Relaxed structures from a DFT study of interstitial N at the C core of the basal 30° Shockley partial in SiC (P63mc)

They can include metastable forms and reference structures, such as a clean host or a free molecule. Learned potentials proposed many of the starting structures, and made any amorphous part.

The defect in the dipole's cell (C448NSi448, charge -1), relaxed in r2SCAN:
897
Lattice="19.1785 -20.1684 -0.681 18.2296 20.1684 0.7312 0 0 12.3107" pbc="T T T"
C 15.353 -0.332 0.025
C 19.052 -2.834 0.138
Si 20.815 -2.199 0.12
Si 11.764 0.264 0.07
C 17.267 -17.956 0.204
Si 20.831 -17.328 0.214
C 20.898 -5.352 0.235
Si 19.105 -4.728 0.216
C 13.727 -2.86 0.226
C 24.433 -2.799 0.18
Si 15.472 -2.219 0.155
Si 26.209 -2.137 0.195
C 15.551 -15.436 0.289
C 20.883 -15.436 0.263
Si 19.111 -14.806 0.268
C 19.14 -12.911 0.294
C 24.498 -12.917 0.326
Si 15.585 -12.289 0.323
Si 20.924 -12.286 0.298
C 15.594 -10.405 0.318
C 20.932 -10.394 0.305
Si 17.369 -9.771 0.299
Si 22.714 -9.759 0.329
C 12.036 -7.896 0.342
C 17.362 -7.879 0.277
C 22.707 -7.858 0.319
Si 15.581 -7.259 0.287
Si 20.919 -7.242 0.281
C 15.561 -5.375 0.252
Si 13.776 -4.75 0.284
Si 24.475 -4.695 0.276
C 13.806 -12.907 0.361
C 10.26 -10.397 0.419
C 26.288 -10.397 0.393
Si 12.038 -9.776 0.367
Si 10.257 -7.281 0.4
Si 26.287 -7.209 0.396
C 10.255 -5.411 0.403
C 26.283 -5.297 0.36
Si 10.226 -2.256 0.412
C 10.196 -0.465 0.379
Si 28.072 -9.765 0.459
C 28.069 -7.852 0.482
Si 8.485 -4.781 0.499
Si 29.899 -4.699 0.548
C 31.677 -5.349 0.602
C 8.481 -2.916 0.568
C 29.943 -2.801 0.607
C 3.225 -2.84 0.682
Si 5.005 -2.213 0.672
Si 31.758 -2.192 0.696
C 5.056 -0.32 0.807
C 31.881 -0.298 0.844
Si 3.317 0.318 0.813
Si 8.651 0.256 0.818
Si 30.143 0.342 0.914
Si 35.42 0.322 0.853
C 3.418 2.21 0.901
C 30.202 2.24 1.027
Si 7.042 2.804 0.983
Si 33.738 2.844 0.968
C 7.08 4.703 1.024
Si 5.299 5.348 0.985
C 8.82 2.151 1.06
Si 28.479 2.968 1.141
Si 10.699 5.308 1.147
Si 32.017 5.372 1.07
C 10.692 7.223 1.141
Si 7.111 7.866 1.055
C 28.49 4.823 1.161
Si 26.709 5.417 1.237
C 26.709 7.292 1.227
Si 12.474 7.855 1.212
Si 28.489 7.9 1.167
C 12.468 9.757 1.221
Si 24.928 10.395 1.223
C 24.93 12.272 1.218
C 24.997 2.251 1.311
Si 12.523 2.781 1.344
C 12.498 4.688 1.262
C 17.864 4.725 1.35
C 23.181 4.751 1.317
Si 16.073 5.346 1.32
Si 21.402 5.371 1.337
C 16.052 7.245 1.282
C 21.383 7.264 1.306
Si 17.827 7.876 1.302
Si 23.153 7.895 1.281
C 17.82 9.766 1.293
C 23.15 9.774 1.262
Si 14.252 10.391 1.265
Si 19.599 10.401 1.292
C 14.257 12.293 1.286
C 19.609 12.295 1.3
Si 12.476 12.924 1.253
Si 17.833 12.917 1.312
Si 23.165 12.912 1.267
C 17.86 14.807 1.346
C 23.181 14.795 1.301
Si 16.088 15.439 1.346
Si 21.419 15.437 1.344
Si 25.071 0.351 1.432
C 14.347 2.189 1.411
C 19.704 2.215 1.417
Si 17.913 2.834 1.412
Si 23.221 2.864 1.366
C 16.138 17.335 1.41
Si 17.93 17.966 1.431
C 18.05 -0.321 1.541
C 23.341 -0.298 1.518
Si 19.799 0.32 1.514
C 17.998 19.861 1.519
C 12.739 -0.361 1.647
Si 14.472 0.29 1.572
C 19.928 -17.956 1.739
C 16.393 -2.847 1.696
C 21.73 -2.822 1.683
Si 18.145 -2.209 1.66
Si 23.5 -2.181 1.682
Si 18.166 -17.328 1.751
C 18.214 -15.438 1.801
Si 16.446 -14.806 1.827
Si 21.79 -14.81 1.812
C 21.817 -12.911 1.836
Si 18.251 -12.289 1.836
C 18.261 -10.402 1.838
Si 20.039 -9.766 1.839
C 14.702 -7.89 1.836
C 20.032 -7.87 1.821
Si 18.249 -7.252 1.808
C 12.911 -5.4 1.845
C 18.228 -5.365 1.766
C 23.583 -5.333 1.817
Si 16.441 -4.739 1.771
Si 21.782 -4.716 1.768
C 27.209 -2.721 1.816
Si 12.841 -2.24 1.774
C 16.471 -12.914 1.853
Si 12.925 -12.279 1.909
Si 23.606 -12.29 1.862
C 12.931 -10.404 1.897
C 23.61 -10.392 1.876
Si 14.706 -9.776 1.86
Si 25.394 -9.757 1.922
C 9.365 -7.907 1.946
C 25.389 -7.844 1.924
Si 12.922 -7.276 1.868
Si 23.599 -7.228 1.862
Si 11.134 -4.781 1.928
Si 27.193 -4.653 1.905
C 11.107 -2.902 1.939
Si 9.367 -9.78 1.965
Si 7.592 -7.284 2.014
Si 28.968 -7.223 2.039
C 7.598 -5.413 2.04
C 28.979 -5.316 2.055
Si 5.844 -4.75 2.11
Si 7.65 -2.252 2.139
Si 29.054 -2.16 2.147
Si 32.587 -4.722 2.166
C 5.868 -2.859 2.185
C 32.637 -2.825 2.235
Si 2.356 -2.205 2.236
Si 34.438 -2.201 2.277
C 7.725 -0.362 2.317
C 2.418 -0.31 2.332
Si 0.668 0.321 2.341
Si 27.635 0.547 2.347
C 34.521 -0.306 2.38
Si 5.986 0.294 2.352
Si 32.764 0.328 2.411
C 29.274 -0.294 2.458
C 6.108 2.187 2.486
C 32.844 2.218 2.502
Si 4.337 2.828 2.459
C 4.388 4.722 2.508
Si 9.779 2.729 2.647
Si 31.092 2.859 2.568
C 31.125 4.746 2.614
Si 8.002 5.314 2.583
C 8.008 7.229 2.6
C 27.619 2.366 2.704
C 9.793 4.655 2.653
Si 29.37 5.414 2.692
C 29.378 7.289 2.698
Si 9.794 7.854 2.667
C 9.788 9.761 2.689
Si 25.85 2.915 2.821
C 25.826 4.787 2.794
Si 13.395 5.329 2.799
Si 24.052 5.395 2.84
C 13.377 7.234 2.765
C 18.72 7.255 2.847
C 24.042 7.279 2.817
Si 15.155 7.865 2.811
Si 20.493 7.884 2.843
Si 25.818 7.898 2.772
C 15.147 9.76 2.809
C 20.487 9.771 2.829
C 25.817 9.768 2.752
Si 11.572 10.394 2.751
Si 16.929 10.395 2.83
Si 22.264 10.402 2.807
C 11.573 12.303 2.777
C 16.937 12.293 2.846
C 22.271 12.29 2.809
Si 15.158 12.916 2.835
Si 20.501 12.918 2.841
C 11.612 2.132 2.879
C 22.355 2.229 2.923
Si 15.242 2.822 2.934
Si 20.574 2.846 2.943
C 15.193 4.715 2.862
C 20.526 4.735 2.887
Si 18.743 5.359 2.883
C 15.184 14.809 2.869
C 20.523 14.804 2.877
Si 18.757 15.438 2.896
C 26.053 -0.248 2.987
Si 22.443 0.335 3.036
C 17.045 2.207 2.963
C 18.801 17.332 2.96
C 15.44 -0.336 3.098
C 20.697 -0.311 3.077
Si 17.165 0.311 3.068
C 19.05 -2.833 3.218
Si 15.506 -2.224 3.228
Si 20.812 -2.198 3.199
Si 11.803 0.232 3.195
C 17.269 -17.957 3.28
Si 20.835 -17.33 3.292
C 20.885 -15.439 3.341
Si 19.113 -14.808 3.346
C 15.575 -5.384 3.327
C 20.898 -5.352 3.313
Si 19.105 -4.728 3.294
C 13.771 -2.882 3.292
C 24.448 -2.786 3.256
Si 26.236 -2.118 3.278
C 15.552 -15.436 3.366
C 13.807 -12.909 3.437
C 19.14 -12.912 3.372
C 24.5 -12.92 3.403
Si 15.586 -12.291 3.399
Si 20.925 -12.288 3.375
C 15.596 -10.409 3.394
C 20.932 -10.396 3.383
Si 12.04 -9.784 3.443
Si 17.371 -9.774 3.376
Si 22.714 -9.761 3.406
C 12.04 -7.907 3.419
C 17.368 -7.883 3.353
C 22.707 -7.86 3.396
Si 15.589 -7.266 3.364
Si 20.919 -7.243 3.359
C 26.284 -5.297 3.436
Si 13.796 -4.768 3.357
Si 24.48 -4.688 3.353
C 10.259 -10.4 3.495
C 26.289 -10.4 3.471
Si 28.072 -9.766 3.537
Si 10.257 -7.304 3.472
Si 26.287 -7.209 3.473
C 10.255 -5.444 3.472
Si 10.256 -2.347 3.539
C 28.069 -7.852 3.56
Si 8.487 -4.807 3.571
Si 29.897 -4.7 3.63
C 8.49 -2.935 3.634
C 31.677 -5.35 3.681
C 29.939 -2.803 3.697
Si 5.004 -2.218 3.745
C 3.224 -2.842 3.758
Si 31.752 -2.188 3.781
C 5.068 -0.324 3.868
C 31.861 -0.294 3.941
Si 8.598 0.237 3.864
Si 3.327 0.316 3.881
Si 35.426 0.321 3.931
Si 30.103 0.35 4.009
C 3.423 2.207 3.978
Si 33.74 2.844 4.045
C 10.254 -0.534 4.068
C 8.819 2.127 4.121
C 30.204 2.238 4.111
Si 7.04 2.798 4.055
C 7.084 4.696 4.099
Si 5.301 5.344 4.061
Si 32.018 5.371 4.146
Si 7.112 7.862 4.132
Si 28.474 2.924 4.228
C 28.485 4.798 4.242
Si 10.701 5.299 4.213
C 10.692 7.216 4.214
Si 28.488 7.9 4.244
C 12.504 4.687 4.329
Si 26.711 5.41 4.315
C 26.71 7.288 4.305
Si 12.474 7.853 4.289
C 12.467 9.756 4.299
C 23.149 9.772 4.34
Si 14.251 10.39 4.342
Si 24.927 10.389 4.297
C 24.928 12.264 4.288
Si 12.476 12.923 4.331
Si 23.164 12.907 4.344
C 24.997 2.26 4.386
Si 12.54 2.787 4.404
Si 23.222 2.864 4.441
C 17.864 4.726 4.431
C 23.18 4.751 4.394
Si 16.074 5.347 4.401
Si 21.402 5.371 4.415
C 16.053 7.246 4.362
C 21.382 7.263 4.384
Si 17.828 7.876 4.381
Si 23.152 7.894 4.358
C 17.82 9.766 4.371
Si 19.6 10.4 4.371
C 14.257 12.292 4.364
C 19.609 12.294 4.381
Si 17.834 12.917 4.391
C 17.86 14.807 4.426
C 23.179 14.789 4.377
Si 16.089 15.439 4.425
Si 21.418 15.434 4.421
Si 25.11 0.369 4.493
C 14.366 2.19 4.476
C 19.706 2.216 4.499
Si 17.916 2.835 4.495
C 16.14 17.334 4.489
Si 17.932 17.965 4.512
C 18.055 -0.32 4.637
C 23.36 -0.289 4.58
Si 14.559 0.293 4.614
Si 19.801 0.32 4.603
C 18.006 19.86 4.599
Si 18.149 -2.209 4.746
C 12.882 -0.376 4.66
C 19.932 -17.957 4.817
Si 18.167 -17.329 4.829
C 18.229 -5.366 4.846
Si 21.784 -4.715 4.845
C 16.396 -2.847 4.784
C 21.733 -2.819 4.76
Si 12.896 -2.272 4.827
Si 23.504 -2.173 4.755
C 18.214 -15.439 4.879
Si 16.446 -14.807 4.905
Si 21.791 -14.81 4.89
C 16.47 -12.915 4.932
C 21.817 -12.911 4.914
Si 18.251 -12.29 4.914
Si 23.607 -12.292 4.939
C 18.261 -10.402 4.916
Si 14.711 -9.784 4.938
Si 20.039 -9.766 4.917
C 14.714 -7.903 4.912
C 20.032 -7.871 4.899
Si 12.939 -7.3 4.945
Si 18.249 -7.253 4.887
Si 23.599 -7.228 4.938
C 12.944 -5.438 4.918
C 23.584 -5.333 4.891
Si 16.443 -4.74 4.852
C 27.2 -2.731 4.897
Si 12.926 -12.281 4.986
C 12.933 -10.408 4.975
C 23.61 -10.393 4.953
Si 9.368 -9.786 5.043
Si 25.395 -9.757 4.999
C 9.368 -7.915 5.026
C 25.389 -7.844 5.001
Si 11.17 -4.862 4.986
Si 27.191 -4.657 4.983
C 11.2 -3.037 4.962
Si 7.59 -7.303 5.085
Si 28.968 -7.224 5.117
C 7.591 -5.444 5.101
C 28.976 -5.32 5.134
Si 5.843 -4.761 5.184
Si 32.588 -4.723 5.243
Si 7.633 -2.282 5.194
Si 29.025 -2.149 5.226
C 5.862 -2.872 5.255
C 32.642 -2.828 5.31
Si 2.369 -2.204 5.319
Si 34.44 -2.201 5.354
C 7.651 -0.385 5.351
C 2.443 -0.309 5.415
Si 0.68 0.32 5.421
Si 5.965 0.299 5.432
C 29.163 -0.264 5.519
C 34.529 -0.306 5.454
Si 32.776 0.329 5.479
Si 4.339 2.83 5.537
C 6.109 2.185 5.56
C 32.848 2.219 5.579
Si 31.096 2.861 5.642
C 4.39 4.722 5.585
C 10.329 -0.546 5.722
Si 9.803 2.741 5.708
C 9.798 4.655 5.722
C 31.126 4.748 5.691
Si 8.003 5.308 5.659
C 8.008 7.224 5.677
Si 9.794 7.849 5.743
C 27.59 2.369 5.777
Si 29.371 5.416 5.761
C 13.374 7.23 5.843
C 29.378 7.29 5.773
Si 25.817 7.897 5.849
C 9.788 9.758 5.765
C 25.816 9.768 5.83
Si 11.571 10.393 5.829
C 11.649 2.148 5.934
Si 25.836 2.926 5.897
C 15.189 4.713 5.943
C 25.82 4.794 5.874
Si 13.39 5.324 5.879
Si 24.049 5.397 5.918
C 18.721 7.255 5.926
C 24.041 7.28 5.895
Si 15.153 7.864 5.89
Si 20.494 7.884 5.922
C 15.146 9.759 5.887
C 20.488 9.771 5.907
Si 16.928 10.394 5.908
Si 22.266 10.403 5.886
C 11.572 12.302 5.855
C 16.936 12.292 5.924
C 22.274 12.292 5.89
Si 15.158 12.915 5.913
Si 20.503 12.919 5.921
C 15.185 14.808 5.947
C 25.947 -0.285 6.043
C 17.038 2.206 6.045
C 22.359 2.229 6.002
Si 15.235 2.821 6.015
Si 20.576 2.846 6.023
C 20.527 4.735 5.966
Si 18.743 5.36 5.963
C 20.528 14.806 5.959
Si 18.76 15.439 5.976
C 18.809 17.334 6.041
Si 11.924 0.251 6.103
Si 22.455 0.335 6.108
Si 27.59 0.551 6.141
C 15.412 -0.333 6.202
C 20.707 -0.311 6.158
Si 17.151 0.31 6.163
C 19.053 -2.833 6.3
C 24.432 -2.799 6.335
Si 15.499 -2.222 6.317
Si 20.816 -2.198 6.279
Si 26.208 -2.137 6.35
C 17.268 -17.957 6.358
Si 20.835 -17.329 6.369
C 15.551 -15.436 6.444
C 20.885 -15.437 6.418
Si 19.112 -14.807 6.423
C 19.14 -12.911 6.449
C 17.367 -7.882 6.432
Si 15.588 -7.265 6.442
Si 20.919 -7.242 6.437
C 15.572 -5.382 6.408
C 20.899 -5.352 6.391
Si 13.791 -4.767 6.439
Si 19.106 -4.728 6.374
Si 24.474 -4.695 6.431
C 13.758 -2.876 6.386
Si 10.284 -2.356 6.419
C 13.806 -12.909 6.517
C 24.502 -12.923 6.481
Si 15.585 -12.291 6.479
Si 20.924 -12.285 6.452
C 15.596 -10.409 6.475
C 20.932 -10.394 6.46
C 26.289 -10.4 6.548
Si 12.043 -9.788 6.522
Si 17.371 -9.773 6.454
Si 22.714 -9.76 6.483
C 12.046 -7.914 6.497
C 22.707 -7.858 6.474
C 10.274 -5.463 6.544
C 26.282 -5.297 6.515
C 10.261 -10.402 6.576
Si 28.072 -9.767 6.614
C 28.068 -7.853 6.637
Si 10.266 -7.316 6.554
Si 26.286 -7.21 6.551
Si 8.507 -4.855 6.608
C 8.544 -3.023 6.607
Si 8.887 0.223 6.625
Si 29.899 -4.699 6.703
C 31.677 -5.35 6.757
C 3.249 -2.834 6.844
C 29.943 -2.801 6.763
Si 5.04 -2.205 6.83
Si 31.757 -2.192 6.852
C 5.116 -0.309 6.982
C 31.881 -0.298 6.999
Si 3.345 0.321 6.976
Si 35.423 0.321 7.007
Si 30.143 0.342 7.069
C 3.425 2.213 7.058
Si 7.055 2.768 7.129
Si 33.739 2.844 7.123
Si 5.306 5.339 7.139
C 8.857 2.09 7.172
C 30.202 2.24 7.182
C 7.093 4.68 7.175
Si 32.017 5.371 7.225
Si 7.113 7.862 7.209
Si 28.479 2.968 7.297
C 28.49 4.823 7.316
Si 10.693 5.293 7.296
C 10.689 7.212 7.293
Si 28.489 7.897 7.323
C 12.495 4.685 7.411
Si 26.709 5.416 7.393
C 16.052 7.245 7.44
C 26.709 7.291 7.383
Si 12.472 7.851 7.367
Si 23.153 7.894 7.437
C 12.466 9.754 7.376
C 17.82 9.766 7.449
C 23.151 9.773 7.419
Si 14.25 10.389 7.42
Si 19.599 10.4 7.448
Si 24.929 10.392 7.378
C 14.256 12.291 7.442
C 24.933 12.269 7.372
Si 12.476 12.923 7.408
Si 23.169 12.912 7.426
C 24.997 2.251 7.468
Si 12.521 2.785 7.489
Si 23.221 2.863 7.523
C 17.862 4.725 7.509
C 23.181 4.751 7.474
Si 16.072 5.346 7.48
Si 21.402 5.371 7.494
C 21.383 7.263 7.462
Si 17.827 7.875 7.459
C 19.609 12.294 7.458
Si 17.833 12.917 7.468
C 17.86 14.807 7.504
C 23.19 14.798 7.462
Si 16.088 15.439 7.502
Si 21.428 15.439 7.503
Si 25.072 0.352 7.589
C 14.339 2.188 7.559
C 19.703 2.215 7.577
Si 17.911 2.834 7.574
C 16.139 17.335 7.567
Si 17.931 17.966 7.589
C 12.7 -0.363 7.736
C 18.05 -0.321 7.718
C 23.342 -0.297 7.676
Si 14.459 0.292 7.703
Si 19.799 0.32 7.682
C 18.003 19.861 7.673
C 21.731 -2.822 7.841
Si 18.145 -2.21 7.826
Si 23.501 -2.181 7.839
C 19.928 -17.954 7.894
Si 18.166 -17.327 7.906
C 18.226 -5.365 7.924
Si 16.44 -4.739 7.932
Si 21.783 -4.717 7.924
C 16.391 -2.846 7.867
Si 12.832 -2.25 7.907
C 18.213 -15.437 7.957
Si 16.445 -14.806 7.983
Si 21.785 -14.801 7.967
C 16.47 -12.914 8.01
C 21.814 -12.905 7.992
Si 18.251 -12.288 7.992
Si 23.606 -12.29 8.016
C 18.261 -10.401 7.994
C 23.61 -10.392 8.03
Si 14.706 -9.776 8.016
Si 20.039 -9.765 7.995
C 14.703 -7.89 7.991
C 20.032 -7.87 7.977
Si 12.923 -7.278 8.023
Si 18.248 -7.252 7.965
Si 23.599 -7.228 8.017
C 12.911 -5.4 7.997
C 23.583 -5.333 7.972
C 11.093 -2.9 8.033
C 27.209 -2.721 7.971
Si 12.925 -12.28 8.066
C 12.932 -10.406 8.056
Si 9.369 -9.782 8.124
Si 25.395 -9.757 8.076
C 9.371 -7.91 8.107
C 25.389 -7.845 8.079
Si 11.131 -4.791 8.058
Si 27.193 -4.654 8.06
Si 7.597 -7.287 8.17
Si 28.968 -7.223 8.194
C 7.617 -5.418 8.187
C 28.978 -5.317 8.21
Si 7.84 -2.368 8.206
C 8.718 -0.686 8.196
Si 5.874 -4.731 8.258
Si 32.586 -4.722 8.321
C 5.962 -2.81 8.32
Si 29.054 -2.16 8.302
C 32.636 -2.825 8.39
Si 2.367 -2.2 8.391
Si 34.437 -2.201 8.432
C 2.424 -0.305 8.484
C 34.521 -0.306 8.533
Si 0.671 0.323 8.493
Si 27.635 0.548 8.502
C 29.274 -0.294 8.613
Si 32.763 0.328 8.565
Si 5.967 0.359 8.574
C 6.09 2.234 8.646
Si 4.327 2.856 8.616
C 32.844 2.218 8.657
Si 31.092 2.859 8.724
C 4.381 4.74 8.664
Si 7.999 5.31 8.736
Si 9.777 2.713 8.807
C 9.784 4.644 8.803
C 31.125 4.747 8.77
Si 29.37 5.414 8.848
C 8.006 7.226 8.754
Si 9.792 7.85 8.821
C 9.788 9.758 8.843
N 7.589 -0.046 8.918
C 27.619 2.366 8.859
C 13.373 7.23 8.92
C 29.378 7.289 8.855
Si 25.819 7.899 8.929
C 25.818 9.771 8.91
Si 11.571 10.393 8.906
C 11.572 12.302 8.932
C 11.6 2.142 9.02
Si 25.851 2.916 8.977
C 15.184 4.71 9.019
C 20.526 4.735 9.044
C 25.827 4.788 8.95
Si 13.386 5.324 8.957
Si 18.742 5.36 9.04
Si 24.053 5.395 8.996
C 18.721 7.255 9.004
C 24.043 7.279 8.973
Si 15.152 7.864 8.967
Si 20.494 7.885 8.999
C 15.145 9.759 8.965
C 20.489 9.771 8.985
Si 16.927 10.394 8.986
Si 22.266 10.404 8.963
C 16.936 12.292 9.002
C 22.274 12.294 8.966
Si 15.157 12.916 8.991
Si 20.503 12.92 8.997
C 15.183 14.809 9.024
C 20.528 14.807 9.033
C 26.054 -0.248 9.142
C 17.027 2.204 9.121
C 22.354 2.229 9.08
Si 15.223 2.817 9.094
Si 20.573 2.846 9.101
Si 18.761 15.44 9.052
C 18.809 17.334 9.116
C 20.697 -0.312 9.237
Si 11.68 0.238 9.203
Si 17.123 0.308 9.231
Si 22.443 0.334 9.195
C 9.931 -0.531 9.29
C 15.366 -0.334 9.264
C 17.268 -17.956 9.435
Si 20.829 -17.323 9.447
C 19.05 -2.834 9.379
C 24.45 -2.787 9.412
Si 15.474 -2.222 9.389
Si 20.812 -2.199 9.358
Si 26.237 -2.118 9.434
C 15.551 -15.435 9.521
C 20.881 -15.432 9.496
Si 19.11 -14.804 9.501
C 19.138 -12.91 9.528
Si 20.923 -12.284 9.531
C 20.932 -10.393 9.538
Si 17.369 -9.771 9.532
C 17.363 -7.879 9.51
Si 15.582 -7.259 9.52
Si 20.918 -7.242 9.515
C 15.56 -5.375 9.485
C 20.897 -5.352 9.47
Si 13.776 -4.752 9.517
Si 19.104 -4.728 9.452
Si 24.481 -4.689 9.508
C 13.725 -2.862 9.457
C 13.807 -12.908 9.595
C 24.498 -12.914 9.56
Si 15.585 -12.289 9.556
C 15.594 -10.405 9.552
C 26.289 -10.397 9.625
Si 12.04 -9.778 9.6
Si 22.714 -9.76 9.561
C 12.039 -7.899 9.575
C 22.706 -7.859 9.552
Si 10.261 -7.287 9.63
Si 26.287 -7.209 9.627
C 10.26 -5.418 9.628
C 26.285 -5.297 9.591
Si 10.211 -2.335 9.639
C 10.26 -10.397 9.655
Si 28.072 -9.765 9.691
C 28.069 -7.852 9.714
Si 8.485 -4.811 9.743
C 31.676 -5.35 9.836
Si 29.897 -4.7 9.785
C 8.482 -2.962 9.823
C 3.251 -2.833 9.904
C 29.939 -2.803 9.852
Si 5.044 -2.191 9.891
Si 31.752 -2.188 9.936
C 5.04 -0.299 10.04
Si 3.306 0.327 10.045
C 31.861 -0.294 10.095
Si 35.424 0.322 10.083
C 3.414 2.22 10.133
Si 30.103 0.35 10.164
Si 7.036 2.822 10.227
Si 33.739 2.845 10.2
Si 5.297 5.354 10.219
Si 8.618 0.346 10.278
C 8.846 2.195 10.345
C 30.204 2.238 10.267
C 7.081 4.712 10.26
Si 32.018 5.372 10.302
Si 7.111 7.865 10.287
Si 28.474 2.925 10.383
C 28.486 4.799 10.398
Si 10.691 5.296 10.374
C 10.688 7.215 10.368
Si 12.471 7.851 10.444
Si 28.489 7.902 10.402
C 24.935 12.277 10.45
C 24.997 2.26 10.541
C 12.491 4.683 10.485
C 23.181 4.752 10.55
Si 26.712 5.412 10.471
C 16.051 7.244 10.516
C 21.384 7.264 10.539
C 26.71 7.29 10.461
Si 17.827 7.875 10.536
Si 23.154 7.896 10.514
C 12.466 9.755 10.454
C 17.82 9.766 10.526
C 23.152 9.775 10.496
Si 14.25 10.389 10.498
Si 19.599 10.401 10.525
Si 24.929 10.397 10.456
C 14.256 12.292 10.519
C 19.608 12.295 10.534
Si 12.476 12.923 10.486
Si 17.833 12.917 10.545
Si 23.17 12.919 10.497
C 23.194 14.808 10.526
Si 25.112 0.369 10.649
C 14.33 2.187 10.635
Si 12.51 2.78 10.571
Si 17.907 2.833 10.65
Si 23.222 2.865 10.597
C 17.861 4.724 10.585
Si 16.07 5.345 10.556
Si 21.403 5.373 10.57
C 17.86 14.807 10.58
Si 16.089 15.439 10.579
Si 21.429 15.443 10.573
C 16.139 17.335 10.642
C 23.362 -0.289 10.735
C 19.699 2.215 10.653
Si 17.931 17.967 10.663
C 18.002 19.862 10.749
C 12.649 -0.355 10.808
C 18.032 -0.322 10.787
Si 14.416 0.289 10.768
Si 19.788 0.319 10.755
C 16.378 -2.843 10.938
C 21.735 -2.82 10.915
Si 18.136 -2.21 10.899
Si 23.505 -2.174 10.91
C 19.926 -17.955 10.972
Si 18.164 -17.327 10.984
C 18.212 -15.437 11.035
Si 21.786 -14.805 11.045
Si 18.246 -7.251 11.043
C 18.222 -5.363 11.001
C 23.584 -5.333 11.046
Si 16.433 -4.736 11.007
Si 21.785 -4.715 11
Si 12.817 -2.237 10.994
Si 16.444 -14.805 11.061
C 16.47 -12.913 11.088
C 21.815 -12.907 11.069
Si 12.925 -12.277 11.143
Si 18.25 -12.287 11.07
Si 23.605 -12.287 11.095
C 12.93 -10.401 11.132
C 18.26 -10.4 11.072
C 23.61 -10.39 11.109
Si 14.705 -9.774 11.094
Si 20.038 -9.765 11.073
C 14.701 -7.888 11.069
C 20.03 -7.869 11.055
Si 12.922 -7.273 11.102
Si 23.599 -7.228 11.093
C 12.91 -5.399 11.078
Si 27.191 -4.657 11.139
C 27.2 -2.731 11.052
Si 9.369 -9.774 11.201
Si 25.395 -9.756 11.154
C 9.369 -7.897 11.184
C 25.39 -7.843 11.157
Si 11.133 -4.784 11.155
C 11.107 -2.918 11.154
Si 7.592 -7.283 11.254
Si 28.968 -7.224 11.272
C 7.596 -5.418 11.283
C 28.976 -5.32 11.289
Si 5.846 -4.742 11.343
Si 32.588 -4.723 11.398
C 5.865 -2.852 11.417
Si 7.635 -2.232 11.387
Si 29.025 -2.149 11.381
C 32.641 -2.828 11.465
Si 2.368 -2.201 11.463
Si 34.439 -2.201 11.508
C 2.417 -0.306 11.566
C 34.528 -0.306 11.608
Si 0.665 0.322 11.575
Si 5.941 0.31 11.602
Si 32.775 0.33 11.634
C 7.64 -0.349 11.65
C 29.163 -0.264 11.674
C 6.096 2.202 11.724
C 32.848 2.219 11.734
Si 4.329 2.839 11.694
C 4.384 4.73 11.741
Si 31.096 2.861 11.798
C 31.126 4.748 11.847
Si 8.002 5.323 11.821
C 8.007 7.234 11.834
C 27.59 2.369 11.933
Si 9.794 2.766 11.915
C 9.796 4.678 11.898
Si 29.371 5.417 11.917
C 29.379 7.292 11.929
Si 9.794 7.853 11.9
C 9.789 9.76 11.921
C 25.821 4.795 12.029
Si 13.385 5.321 12.034
C 13.372 7.229 11.998
Si 15.152 7.863 12.044
Si 25.819 7.901 12.005
C 15.145 9.759 12.042
C 25.819 9.774 11.986
Si 11.572 10.394 11.984
Si 22.266 10.406 12.039
C 11.572 12.302 12.01
C 22.275 12.297 12.04
C 11.622 2.167 12.116
Si 25.836 2.926 12.052
C 15.184 4.709 12.095
C 20.527 4.735 12.12
Si 18.743 5.36 12.116
Si 24.05 5.399 12.073
C 18.722 7.255 12.08
C 24.042 7.282 12.05
Si 20.494 7.885 12.076
C 20.489 9.772 12.062
Si 16.927 10.394 12.063
C 16.936 12.292 12.079
Si 15.157 12.916 12.068
Si 20.503 12.921 12.073
C 15.184 14.808 12.101
C 20.529 14.808 12.106
Si 18.76 15.44 12.128
C 25.948 -0.285 12.198
C 17.026 2.204 12.197
C 22.358 2.229 12.156
Si 15.222 2.814 12.17
Si 20.575 2.846 12.176
C 18.808 17.334 12.19
C 20.705 -0.312 12.305
Si 17.115 0.308 12.303
Si 22.454 0.335 12.26
Si 27.59 0.551 12.296
